Computed values

When L12 Cu3Au (space group Pm-3m) (r2SCAN structure) is calculated with r2SCAN + spin-orbit coupling, the mean Fermi velocity is 10.2 ×10⁵ m/s.
We ran DFT-PBEsol on L12 TiPt₃ (r²SCAN geometry) and found that its mean Fermi velocity is 4.56 ×10⁵ m/s.
When milotaite (PdSbSe) (r²SCAN geometry) is calculated with DFT-HSE06, the mean Fermi velocity is 5.11 ×10⁵ m/s.
When YNiB4 (space group I4/mmm) (r2SCAN structure) is calculated with DFT-r2SCAN, the mean Fermi velocity is 3.51 ×10⁵ m/s.
We ran DFT-PBEsol on Ti₂InC (space group P6₃/mmc, No. 194) (r²SCAN geometry) and found that its mean Fermi velocity is 4.97 ×10⁵ m/s.
When FeSi-type AuBe (r²SCAN geometry) is calculated with r2SCAN + spin-orbit coupling, the mean Fermi velocity is 7.29 ×10⁵ m/s.
When zirconium tritelluride (space group P2₁/m, No. 11) (structure optimized with r2SCAN, axes chosen so that c > a > b) is calculated with LAK (remark: without dispersion, so weakly bound layers or chains may lie too far apart), the mean Fermi velocity is 5.16 ×10⁵ m/s.
When inverse perovskite Ti₃InC (r²SCAN geometry) is calculated with DFT-r2SCAN, the mean Fermi velocity is 2.79 ×10⁵ m/s.